Computed values

When tetragonal Ni<sub>5</sub>TiS<sub>2</sub> [No. 139] is calculated with DFT-LDA, the calculated band gap is 0.00 eV. When monoclinic C<sub>5</sub>H<sub>8</sub>Te<sub>3</sub> [No. 15] is calculated with HISS+SOC, the calculated band gap is 1.73 eV. When hexagonal ZrNbGaC [No. 187] is calculated with HSEsol, the calculated band gap is 0.00 eV. When orthorhombic K<sub>3</sub>TaSe<sub>3</sub>Te [No. 36] is calculated with HSE06 hybrid DFT, the calculated band gap is 2.56 eV. We ran SOGGA on monoclinic Ga<sub>4</sub>NP<sub>2</sub>As [No. 8] (-1.5% uniaxial strain along [001]) and found that its calculated band gap is 0.00 eV. When BiPTe [Pnma] is calculated with TPSS, the calculated band gap is 0.00 eV. When tetragonal CuAlSeS [No. 81] is calculated with HSE06 hybrid DFT, the calculated band gap is 2.75 eV. When monoclinic Bi<sub>2</sub>AsSe<sub>2</sub> [No. 12] is calculated with DFT-LDA, the calculated band gap is 0.00 eV. We ran HSE06 hybrid DFT on Cu2HgSnTe4 [#40] and found that its calculated band gap is 0.46 eV. We ran HSE06 hybrid DFT on hexagonal TiPdS<sub>2</sub> [No. 187] and found that its calculated band gap is 0.00 eV. We ran DD-r2SCANH on rhombohedral Al<sub>6</sub>MoO<sub>12</sub> [No. 148] and found that its calculated band gap is 4.38 eV. In experiments on unstrained SiO2 (quartz, P3121), the band gap is 9.0 eV (approximate). We ran optB86b-vdW on monoclinic SiO<sub>2</sub> [No. 14] (-2.25% biaxial strain in the (100) plane) and found that its calculated band gap is 5.51 eV. When hexagonal CeCuCd [No. 189] is calculated with HSE12s, the calculated band gap is 0.00 eV. When K3SiCl7 [P4/mbm] is calculated with r2SCAN meta-GGA, the calculated band gap is 3.90 eV. When XeC2O4F2 [C2/m] (at 0.5 GPa) is calculated with RS-DDH, the calculated band gap is 7.20 eV. When rhombohedral Au<sub>3</sub>Ga [No. 146] is calculated with DFT-LDA, the calculated band gap is 0.00 eV.